Computed values

## zinc-blende beryllium sulphide, +2% strain along [110], no Poisson relaxation
hybrid DFT (HSE06) results
calculated smallest direct gap: 6.641 eV

## LiAgS [Cmme, no. 67]
WC results
calculated smallest direct gap: 2.270 eV

## HgZn2CdSSe3 [Cm, no. 8]
r²SCANh results
calculated smallest direct gap: 1.320 eV

## In2AlGaSe6 [P1, no. 1]
r²SCANh results
calculated smallest direct gap: 2.023 eV